Computed values

Compound; Symmetry; System; Functional; Remark; Result
Sc4S3Se3; -; neutral S vacancy (3-fold site) in a sheet, 20-atom cell; HSE06 hybrid DFT; doubtful: the moment doesn't fit the electron count, so bands are partly filled on this k-mesh; "computed largest gap near E_F 1.278 eV; computed occupied-unoccupied gap 0.000 eV; net magnetic moment of the simulation cell (spin only) 1 μB; maximum local spin moment 0.154 μB"
SnSSe; C2/m; -; PBE0@PBE; -; computed smallest valence-to-conduction band gap at the same k-point 2.517 eV
PtTe2; P-3m1; (11-20) surface plane, 6.1 Å thick film; DFT (PBE); -; electronic DOS in a window of about ±0.2 eV centered on the Fermi energy 0.522 states/eV per atom
W3Si4Ge2; Fmm2; -; DFT (PBE); -; "electronic DOS in a window of about ±0.4 eV centered on the Fermi energy 0.184 states/eV per atom; energy relative to the composition-weighted average of WSi2 and WGe2 in their I4/mmm forms 24.33 meV per atom"
Ti3CN2; I4/mmm; -; DFT (PBEsol); -; "unit-cell parameter a 2.991 Å; c 12.74 Å"
Sn5GeSi2; I-42m; -; r2SCAN meta-GGA; -; cell volume per atom 29.5 Å^3/atom
Ga3AlP3As; P3m1; neutral Ga vacancy (next to 3 As and 1 P), 32-atom cell, from the pure elements; r2SCAN meta-GGA; doubtful; defect formation enthalpy ΔH_f 3.60 eV
γ-CuTi; P4/nmm; (100) surface plane, 4.7 Å thick film; DFT-LDA; -; electronic DOS in a window of about ±0.2 eV centered on the Fermi energy 0.997 states/eV per atom